DFT results

According to HSEsol, Cs2PdI2Br4 in Cmmm, No. 65 has a calculated band gap of 1.03 eV.

At the r2SCAN level, ThFeCo4 in P-6m2 shows a calculated band gap of 0.00 eV.

At the HSE06 level, ordered AuI0.25Cl1.75 in P1, No. 1 shows a calculated band gap of 1.71 eV.

According to r2SCAN, Ti8Co16Ga3Ge4C2 in Fmmm, No. 69 has a calculated band gap of 0.00 eV.

According to HSE06, calcium dioxide in Pnma, No. 62 has a calculated band gap of 5.10 eV.

At the evGW0 level, Rb2PdH2 in I4/mmm, No. 139 shows a calculated band gap of 2.47 eV.

At the GW (G0W0 from r2SCAN) level, LuCu2ScS4 in Pmc2_1, No. 26 (start: r²SCAN) shows a calculated band gap of 1.77 eV.

At the r2SCAN level, Mn2V3O8 in C2/m, No. 12 shows a calculated band gap of 0.39 eV.